Computed values

Calculations on copper substituting for zirconium in c-zirconium(IV) nitride (4.17% Cu doping) with r²SCAN yield a lattice constant a of 6.777 angstrom, an average bond length at the dopant site (8 nearest neighbors) of 2.354 angstrom and a relative variation of the volume per atom of 0.051 %.

With rev-vdW-DF2, we obtain for a neutral barium monovacancy in BaSn₂Te₃ [Pmc2₁] (24-atom simulation cell, with respect to the elemental phases) (remark: doubtful: it includes the strain energy of another functional's geometry) a defect formation energy of 4.43 eV.

Calculations on SrCuMnTe₃ (001) [P2₁/m] (thickness t = 9.0 Å) with PBEsol yield a surface formation energy of 0.27 J/m^2.

With r2SCAN+D3(BJ), we obtain for TiIrSi [Pnma] a DOS within ~0.4 eV of EF of 0.608 states/eV per atom.